Computed values

Cs2PbF2Cl2 (I4/mmm) by DFT-PBEsol -> K$_{0}$ 24 GPa
monoclinic ordered Cs$_{0.5}$Rb$_{0.5}$LiZnS$_{2}$ (C2) by mBEEF -> average volume per atom 23.2 A^3/atom
Cu2CdGeSe3S (P1) by DFT-HSE06 -> calculated band-gap energy 1.03 eV
MgHgTe2 (Amm2) by MACE-MPA-0 (machine-learned potential) -> average volume per atom 36.5 A^3/atom